Calculated properties

Si(110), each top Si atom capped by one H, after adsorption of 9.6 H nm⁻², 1.25 nm^2 surface supercell; r2SCAN+rVV10 (remark: a rebuilt layer, which a real surface needn't reach; from a provisional projection); mean H-Si ICOHP for added H bonded to 1 Si: -6.08 eV; ICOBI bond index of the H–Si bonds, averaged over added H with Si coordination number 1: 0.94
rearranged form of bare C54-TiSi2(001), after adsorbing 23.0 H per nm², 1.57 nm^2 surface supercell; r2SCAN+rVV10 (remark: a rebuilt layer, which a real surface needn't reach; from a provisional projection); mean H-Si ICOHP (added H bonded to 1 Si and 1 Ti): -4.49 eV; mean H-Si bond order ICOBI (added H bonded to 1 Si and 1 Ti): 0.58; mean H-Ti ICOHP (added H bonded to 1 Si and 1 Ti): -1.41 eV; mean H-Ti bond order ICOBI (added H bonded to 1 Si and 1 Ti): 0.23